DFT results

| crystal | space group | theory | result |
|---|---|---|---|
| ZnMgSe<sub>2</sub> | P-4m2, #115 | DFT (r2SCAN) | computed band gap 2.30 eV |
| Zr<sub>2</sub>Y<sub>17</sub>N<sub>21</sub> | I4/mmm, #139 | DFT (r2SCAN) | crystal density 5.88 g/cc; energy relative to competing phases 153 meV per atom; crystal binding energy relative to isolated atoms 6.28 eV per atom; density of states at the Fermi level 0.09 per eV per atom |
| Pd2USe4 | I41/a | hybrid DFT (HSE06) | computed band gap 0.83 eV |
| SnBi<sub>12</sub>O<sub>19</sub> | R3, #146 | r2SCAN+rVV10 | compression modulus 49 GPa |